## SnGeCSi5 [Amm2]
PBE results
cell volume per atom: 18 Å³/atom